RPBE//rev-vdW-DF2 run on AlH₃(N(CH₃)₃) on Ru(0001) with an Cl precoverage of 5.9 nm⁻², surface cell area 1.02 nm² (remark: the same calculation in rev-vdW-DF2 missed its lab check on clean surfaces; it may split as it lands) finished: change in adsorbate binding energy from the clean surface (positive = weakened, negative = strengthened) = 0.90 eV
rev-vdW-DF2 run on Mo(CH2CHCH2)Cp(CO)2 adsorbed on Mo(321) precovered with 10.8 O per nm², surface cell area 1.67 nm² (remark: this method missed its lab check on clean surfaces; an adsorbed state may be short-lived; it may split as it lands; an adsorbate's ring lies on the surface, and has nearly left its metal; it binds differently on the clean surface) finished: change in adsorbate binding energy from the clean surface (positive = weakened, negative = strengthened) = 4.84 eV
rev-vdW-DF2 run on atomic O on O-precovered Rh(211) (7.9 O/nm²), surface cell area 1.78 nm² (remark: this method missed its lab check on clean surfaces; the layer rearranges into a higher form than its reference, and a lower one may exist; the clean surface's cell may differ in width) finished: change in adsorbate binding energy from the clean surface (positive = weakened, negative = strengthened) = 0.88 eV